Calculated properties

r2SCAN+rVV10 and r2SCAN run on CuAuAl2Te4 in I-4, #82 (remark: signs depend on the cell's orientation) finished: d14 = -2.2 pC/N, d15 = 1.2 pC/N, d31 = 0.5 pC/N, d36 = 0.8 pC/N
r2SCAN run on Ba2GeO4 in Pnma, #62, at 600 K finished: intragrain lattice thermal conductivity along a for a grain size of 100 nm = 0.77 W/m-K, intragrain lattice thermal conductivity along b for a grain size of 100 nm = 0.95 W/m-K, intragrain lattice thermal conductivity along c for a grain size of 100 nm = 1.1 W/m-K